* chalcopyrite CuAlSe2 [I-42d], (110) surface, 7.9 Å film: GGA-PBEsol mean distance to the nearest neighbour 2.353 Å, distance between the film's outermost nuclei 6.692 Å, shortest distance between two atoms 2.310 Å
* ditantalum pentoxide (0 1 0) [Cmmm], d_slab = 6.6 Å: GGA-PBE mean distance to the nearest neighbour 1.941 Å, distance between the film's outermost nuclei 4.552 Å, shortest distance between two atoms 1.893 Å
* In3AlGa2S3Se3, sheet: r²SCAN mean distance to the nearest neighbour 2.484 Å, height between the outermost atoms 4.978 Å, lattice constant a 6.614 Å, mean distance from Ga to its 4 nearest neighbours 2.530 Å, mean distance from Al to its 4 nearest neighbours 2.500 Å
* ScGe2SbSe5 [P3m1], sheet, 2 ML: rev-vdW-DF2 mean distance to the nearest neighbour 2.760 Å, height between the outermost atoms 29.22 Å, mean spacing of the layers 16.08 Å
* Bi3SbS3Te3 [Pm], sheet, 1 layer: PBE+D3(BJ) mean distance to the nearest neighbour 2.893 Å, height between the outermost atoms 7.192 Å, lattice constant a 4.130 Å, lattice constant b 7.162 Å
* InAlNSb [R3m], (11-20) surface, 7.9 Å film: GGA-PBE mean distance to the nearest neighbour 2.126 Å, distance between the film's outermost nuclei 7.357 Å, shortest distance between two atoms 1.810 Å
* WCoCuAl (1 1 0) [P4mm], d_slab = 5.9 Å: GGA-PBEsol mean distance to the nearest neighbour 2.424 Å, distance between the film's outermost nuclei 4.340 Å, shortest distance between two atoms 2.311 Å
* W4BO [I-4m2], (100) surface, 4.4 Å film: GGA-PBE mean distance to the nearest neighbour 2.108 Å, distance between the film's outermost nuclei 3.455 Å, shortest distance between two atoms 2.004 Å
* WMoSe4 [Pmmn], sheet, 2 layers: PBE+D3(BJ) mean distance to the nearest neighbour 2.533 Å, height between the outermost atoms 9.760 Å, mean spacing of the layers 6.397 Å
* rutile molybdenum(IV) oxide (1 0 0) [P42/mnm], d_slab = 4.7 Å: GGA-PBE mean distance to the nearest neighbour 1.907 Å, distance between the film's outermost nuclei 4.277 Å, shortest distance between two atoms 1.900 Å
* In2AlPSb2 (0 1 0) [Imm2], d_slab = 8.8 Å: GGA-PBEsol mean distance to the nearest neighbour 2.612 Å, distance between the film's outermost nuclei 7.392 Å, shortest distance between two atoms 2.453 Å
* IrCo (11-20) [R-3m], d_slab = 4.0 Å: GGA-PBE (remark: not the ground state) mean distance to the nearest neighbour 2.447 Å, distance between the film's outermost nuclei 2.470 Å, shortest distance between two atoms 2.331 Å
* CSi3 (11-20) [P3m1], d_slab = 6.8 Å: GGA-PBEsol mean distance to the nearest neighbour 1.976 Å, distance between the film's outermost nuclei 6.500 Å, shortest distance between two atoms 1.821 Å
* lutetium(III) fluoride (10-10) [P-3m1], d_slab = 13.4 Å: GGA-PBEsol mean distance to the nearest neighbour 2.167 Å, distance between the film's outermost nuclei 12.15 Å, shortest distance between two atoms 2.127 Å
* half-Heusler TaFeSb (1 1 0), d_slab = 10.4 Å: r²SCAN mean distance to the nearest neighbour 2.484 Å, distance between the film's outermost nuclei 8.732 Å, shortest distance between two atoms 2.404 Å
* cubic palladium diselenide (0 1 0), d_slab = 12.5 Å: GGA-PBE mean distance to the nearest neighbour 2.478 Å, distance between the film's outermost nuclei 11.07 Å, shortest distance between two atoms 2.406 Å
* MnP-type zirconium monotelluride (0 1 0) [Pnma], d_slab = 5.7 Å: GGA-PBE mean distance to the nearest neighbour 2.833 Å, distance between the film's outermost nuclei 4.464 Å, shortest distance between two atoms 2.798 Å
* ordered GeS0.4Te0.6 (0 1 0) [Cm], d_slab = 4.0 Å: GGA-PBEsol mean distance to the nearest neighbour 2.531 Å, distance between the film's outermost nuclei 2.133 Å, shortest distance between two atoms 2.400 Å
* WCr2Si6 (0 0 1) [C222], d_slab = 19.2 Å: GGA-PBEsol (remark: doubtful) mean distance to the nearest neighbour 2.440 Å, distance between the film's outermost nuclei 17.27 Å, shortest distance between two atoms 2.339 Å
* L12 Zr3Al (1 1 1), d_slab = 5.1 Å: GGA-PBE mean distance to the nearest neighbour 2.931 Å, distance between the film's outermost nuclei 2.431 Å, shortest distance between two atoms 2.931 Å
* HfTiO4 [P21/m], (010) surface, 7.7 Å film: GGA-PBEsol mean distance to the nearest neighbour 1.853 Å, distance between the film's outermost nuclei 6.204 Å, shortest distance between two atoms 1.793 Å
* M-yttrium orthotantalate (0 1 0), d_slab = 5.5 Å: GGA-PBE mean distance to the nearest neighbour 1.926 Å, distance between the film's outermost nuclei 4.729 Å, shortest distance between two atoms 1.867 Å
* double perovskite barium yttrium niobate (1 1 0), d_slab = 6.0 Å: GGA-PBEsol mean distance to the nearest neighbour 2.101 Å, distance between the film's outermost nuclei 5.072 Å, shortest distance between two atoms 1.828 Å
* strontium boride (1 1 0) [Pm-3m], d_slab = 8.9 Å: r²SCAN mean distance to the nearest neighbour 1.871 Å, distance between the film's outermost nuclei 7.607 Å, shortest distance between two atoms 1.621 Å
* tetragonal IrV (1 1 0), d_slab = 11.5 Å: GGA-PBEsol mean distance to the nearest neighbour 2.598 Å, distance between the film's outermost nuclei 9.501 Å, shortest distance between two atoms 2.544 Å
* Sc2InN3 (1 1 0) [I4/mmm], d_slab = 9.2 Å: GGA-PBE mean distance to the nearest neighbour 2.220 Å, distance between the film's outermost nuclei 7.005 Å, shortest distance between two atoms 2.169 Å
* C54 titanium disilicide (0 1 0), d_slab = 6.1 Å: GGA-PBEsol mean distance to the nearest neighbour 2.502 Å, distance between the film's outermost nuclei 5.147 Å, shortest distance between two atoms 2.471 Å
* NbRu3Al2 (10-10) [P-3m1], d_slab = 7.5 Å: GGA-PBE mean distance to the nearest neighbour 2.575 Å, distance between the film's outermost nuclei 6.045 Å, shortest distance between two atoms 2.550 Å
* Ag2Tl2AsCl (1 0 0) [Pmn21], d_slab = 9.2 Å: GGA-PBE mean distance to the nearest neighbour 2.681 Å, distance between the film's outermost nuclei 7.935 Å, shortest distance between two atoms 2.438 Å
* CuAl3 (1 1 1) [Pm-3m], d_slab = 4.5 Å: GGA-PBEsol mean distance to the nearest neighbour 2.707 Å, distance between the film's outermost nuclei 2.384 Å, shortest distance between two atoms 2.707 Å
* rutile-type iridium(IV) oxide (1 0 0), d_slab = 9.1 Å: GGA-PBE mean distance to the nearest neighbour 1.963 Å, distance between the film's outermost nuclei 8.774 Å, shortest distance between two atoms 1.952 Å
* SnSSe [P21/m], sheet, 2 ML: PBE+D3(BJ) mean distance to the nearest neighbour 2.631 Å, height between the outermost atoms 9.198 Å, mean spacing of the layers 5.963 Å